Simulation summary

At the r2SCAN meta-GGA level, a Zn atom (bonded to 4 O; 3.72 Å from the defect) at an O vacancy (charge +2; the missing O was bonded to 3 In and 1 Zn; nearest metals In at 2.2 Å, Zn at 2.3 Å, In at 2.4 Å, In at 2.6 Å and Ga at 3.1 Å) in InGaZnO4 with an amorphous structure (remark: such values missed their lab check; a learned potential made the glass) shows a QCC C_Q for Zn-67 of 22.1 MHz and an EFG asymmetry parameter η of 0.86.